DFT results

At the r2SCAN+SOC level, Rh2CuV [Fm-3m] shows an average volume per atom of 13.0 Å^3/atom.
According to HSE06 hybrid DFT, cubic Hf4C [No. 221] (remark: doubtful) has an electronic DOS in a window of about ±0.2 eV centered on the Fermi energy of 1.143 states/eV per atom.
According to HSE06 hybrid DFT, triclinic LiCuGa2Se3S [No. 1] has a calculated bandgap energy of 2.32 eV.
According to r2SCAN meta-GGA, orthorhombic Pb3CdSn2S6 [No. 38] (remark: without LO-TO splitting) has a top zone-centre optical mode of 246 cm⁻¹.
According to HSE06 hybrid DFT, Ca3As2P [P-62m] has a calculated smallest valence-to-conduction band gap at the same k-point of 1.619 eV, a Hill shear modulus of 33.79 GPa, an isotropic Young's modulus in the Voigt–Reuss–Hill (VRH) scheme of 83.29 GPa, an elastic constant C11 of 97.74 GPa, an elastic constant C12 of 35.23 GPa and an elastic constant C13 of 23.10 GPa.
According to r2SCAN meta-GGA, InBNAs [R3m] (+4.5% shear strain between [1-100] and [0001]) has an electronic DOS in a window of about ±0.2 eV centered on the Fermi energy of 0.029 states/eV per atom, a strain energy of 4.356 meV per atom and a tangential stress of 2.048 GPa.
At the HSE06 hybrid DFT level, tetragonal FeMn3Al2 [No. 123] shows an average volume per atom of 15.1 Å^3/atom.
According to DFT (PBEsol), CuAu-ordered Ga0.5Al0.5N has an average volume per atom of 10.9 Å^3/atom.